{"formula": "BN", "sg": "F-43m, cubic", "case": "C substitutional on N neighboring a B monovacancy (CN–VB), lowest formation energy configuration for each q", "xc": "DD-r2SCAN", "remark": "not checked against measurements", "relaxation volume in charge state 0 [Å^3]": 2.5, "strain derivative of the formation energy in charge state 0 under tensile biaxial strain in the (001) plane [meV/%]": -99, "rate of change of the formation energy with uniaxial-stress tensile strain along [110], q = 0, lowest value over orientations [meV/%]": -81, "maximum ∂E_form/∂ε over orientations, uniaxial tension along [110] with lateral relaxation, charge state 0 [meV/%]": -19}
{"formula": "LuPd2Si2", "sg": "I4/mmm, tetragonal", "case": "(101) single crystal, transport along [010], fully diffuse surface scattering (p = 0)", "xc": "r2SCAN + a Boltzmann size-effect model", "remark": "not checked against measurements; its bulk resistivity comes from a calculation that missed its lab check", "295 K resistivity of a square nanowire, 5 nm × 5 nm cross-section [μΩ cm]": 57.6, "295 K resistivity of a square nanowire, 10 nm × 10 nm cross-section [μΩ cm]": 39.5, "295 K resistivity of a square nanowire, 20 nm × 20 nm cross-section [μΩ cm]": 30.5}
{"formula": "amorphous In-Ga-Zn oxide (In:Ga:Zn = 5:1:6)", "case": "O atom (bonded to 1 In and 3 Zn; 3.93 Å from the defect) at an O vacancy (charge 0; the missing O was bonded to 2 In and 2 Zn; nearest metals In at 1.4 Å, Zn at 2.2 Å, Zn at 2.6 Å, Zn at 2.6 Å and In at 2.7 Å)", "xc": "LAK on r2SCAN geometries", "remark": "such values missed their lab check; a learned potential made the glass", "C_Q (e²qQ/h) of ¹⁷O [MHz]": 2.20}
{"formula": "gas-phase DI channel e⁻ + BH3(PH3) → 2e⁻ + BH2(PH3)⁺ + H", "xc": "ωB97M-V//ωB97X-D3(BJ)", "remark": "not checked against measurements", "minimum energy thermochemically required for the reaction at 0 K [eV]": 10.57}
{"formula": "α-Al2O3", "case": "C substitutional on Al neighboring a Mg substitutional on Al (CAl–MgAl), charge 0, C1 symmetry, local vibrational mode: the 3rd highest of 3, mostly of atoms other than the defect's C", "xc": "RPBE at r2SCAN's lattice", "remark": "its lab check passed, but had no case like this", "mode frequency (harmonic) [1/cm]": 1032}
{"formula": "AlSb", "sg": "F-43m", "case": "extrinsic stacking fault on (111)", "xc": "LDA on r2SCAN geometries", "−eΔφ across the fault, going toward the cation face (φ = electrostatic potential) [eV]": 0.007}
{"formula": "reaction CHNH* → CNH* + H* on Si-terminated ZrSi2(021) (axes c < a < b)", "xc": "rev-vdW-DF2", "remark": "not checked against measurements", "surface reaction energy ΔE, each adsorbate in its own cell [eV]": 0.26}
{"formula": "Mn at the Σ3 (111)[1-10] symmetric tilt grain boundary (coherent twin) in fcc Cu", "case": "substituting for Cu, 3.01 solute atoms per nm²", "xc": "r2SCAN + Landauer transport", "remark": "this method missed its lab check on pure metals' clean boundaries; the solute hardly binds there; the solute's site lies off the boundary plane; what a magnetic solute adds depends strongly on the functional; may not be converged", "segregation-induced change in GB specific resistance [fΩ m²]": 0.0927, "specific resistance [fΩ m²]": 0.118, "electron reflection coefficient R (mean) [%]": 11.6, "Landauer conductance per unit area [×10¹⁵ S/m²]": 0.9862}